Simulation summary

PET-OMAD-S (machine-learned potential) predicts that Sc6Se2Te3S [C2] has a ΔEf of -1.5 eV per atom.